Computed values

Q: What does PBEsol give for the (100) facet of orthorhombic TiNiSi (Pnma, no. 62) (9.2 Å thick film) (remark: doubtful: it includes the strain energy of another functional's geometry)?
A: The surface energy γ is 3.08 J/m².

Task: estimate the Buckingham (force field) result for the (001) surface of TiO2-II (Pbcn) (7.3 Å film).
Answer: surface energy γ 1.89 J/m²
In experiments on TiO2 (rutile, P42/mnm), the mean surface energy is 2.2 J/m² (calorimetry).

Q: What does PBEsol give for the (100) facet of VWN2 (vanadium tungsten nitride) (Imm2, no. 44) (4.2 Å thick film)?
A: The surface energy γ is 3.16 J/m².

Q: What does PBE give for the (110) facet of B1 indium nitride (11.7 Å thick film)?
A: The surface energy γ is 1.42 J/m².